First-principles data

r²SCAN predicts that La1 Mg1 Sc2 in No. 99 has an electrons per atom (filled shells, La 5d) of 2.7, a band centre from the Fermi level (filled shells, La 5d) of -1.06 eV, an electrons per atom (filled shells, La 4f) of 0.1, a band centre from the Fermi level (filled shells, La 4f) of -0.59 eV, an electrons per atom (filled shells, Sc 3d) of 1.8 and a band centre from the Fermi level (filled shells, Sc 3d) of -0.91 eV. r²SCAN predicts that Au1 O6 Rh1 Sr2 in No. 12 has a gap slope with pressure of -18.3 meV/GPa, a theoretical gap slope with log volume of 2.00 eV, a theoretical least direct gap slope with log volume of 1.49 eV, a log moment slope with log volume of 0.38 and a hydrostatic bulk modulus of 109 GPa. r²SCAN gives B2 Fe1 Mo1 W1 in No. 44 a bulk modulus of 301 GPa. HSE06 gives Mg3FeRh4 in Pmmm a theoretical band gap of 0.00 eV. r2SCAN+rVV10 predicts that Na1 P3 Th2 in No. 71 has a theoretical least direct gap with spin-orbit coupling of 0.65 eV. r2SCAN+U gives ZnMn3(P2O7)2 in P21/c an effective density of valence states at 300 K of 1.8e+21 per cm³, a distance to the next valence band of its spin of 0.00 eV and a distance to the valence top of the other spin of 0.27 eV. r²SCAN predicts that Co3 Fe1 S8 in No. 148 has a log moment slope with log volume of 1.21 and a hydrostatic bulk modulus of 123 GPa. r2SCAN + SOC predicts that Ba1 H6 N2 S2 in No. 2 has a valence spin splitting of 0.00 meV, a valence spin splitting coefficient α of 0.00 eV Å, a conduction spin splitting of 0.00 meV and a conduction spin splitting coefficient α of 0.00 eV Å. r²SCAN predicts that Fe1 La2 Ru3 in No. 166 has a reflectance (450 nm) of 56 %, a reflectance (550 nm) of 59 %, a reflectance (633 nm) of 65 % and a reflectance (650 nm) of 65 %. r²SCAN gives Ce6Os2Pb in C2/m a mean Bader charge (Ce) of 0.82 e, a mean Bader charge (Os) of -1.65 e and a mean Bader charge (Pb) of -1.63 e. r²SCAN gives Ga1 Ir1 Mn1 Zn1 in No. 216 a plasma frequency of 6.21 eV, a rms Fermi velocity of 8.23 ×10⁵ m/s, a resistivity times mean free path of 11.1 ×10⁻¹⁶ Ω m² and a spin polarisation of current of 42 %. r2SCAN+rVV10 predicts that C₁₄H₂₀Cl₂N₄O₄ in No. 2 has a mean electron mass of 10.00 m_e. r²SCAN predicts that Ge1 Pt1 Si1 Sr1 in No. 63 has a resistivity times mean free path along worst axis of 39.2 ×10⁻¹⁶ Ω m². HSE06 gives Ba2 S4 Te1 in No. 11 a theoretical band gap of 2.21 eV. r²SCAN predicts that monoclinic ReO2 in P21/c has a mean Bader charge (Re) of 2.21 e and a mean Bader charge (O) of -1.11 e. r²SCAN gives Hf5NbSi4 in P4/m a shear modulus of 110 GPa, a Young's modulus of 269 GPa, a Poisson ratio of 0.22, a density of 10.4 g/cm³, a hydrostatic bulk modulus of 157 GPa and a universal anisotropy index of 0.25. r²SCAN gives Hf1 Mo1 Rh1 Zr1 in No. 99 a theoretical band gap of 0.00 eV. r²SCAN predicts that Na2 O12 Se4 Zn3 in No. 15 has a field gradient Vzz (Na) of -0.48 ×10²¹ V/m², a field gradient's asymmetry (Na) of 0.91, a quadrupole coupling size (Na) of 1.20 MHz and a highest NQR line (Na) of 0.678 MHz. HSE06 predicts that Ca1 Gd1 Li1 S3 in No. 12 has a theoretical band gap of 2.38 eV. r²SCAN predicts that In5 Mg4 Sn2 in No. 10 has a states at the Fermi level of 0.37 per eV per atom. r²SCAN predicts that C1 Hf1 Sb1 Zr1 in No. 164 has a quadrupole coupling size (Zr) of 12.1 MHz, a highest NQR line (Zr) of 3.64 MHz, a field gradient Vzz (Sb) of -18.6 ×10²¹ V/m², a field gradient's asymmetry (Sb) of 0.00, a quadrupole coupling size (Sb) of 244 MHz and a highest NQR line (Sb) of 73.3 MHz. r2SCAN+rVV10 predicts that CH₆ClN₂NaO₂ in No. 31 has an electron mass (along a) of 0.56 m_e, an electron mass (along c) of 0.57 m_e and an electron mass (along b) of 0.62 m_e. r²SCAN gives B2 Co3 Tm1 in No. 191 a colour CIELAB (L*) of 77, a colour CIELAB (a*) of 3, a colour CIELAB (b*) of 5 and a colour CIELAB (C*) of 6. r²SCAN predicts that Ge2 Mn2 U1 in No. 139 has an interband ε2 (0.5 eV) of 42, an interband ε2 (0.75 eV) of 29, an interband ε2 (1 eV) of 29, an interband ε2 (1.25 eV) of 21, an interband ε2 (1.5 eV) of 17 and an interband ε2 (2 eV) of 19.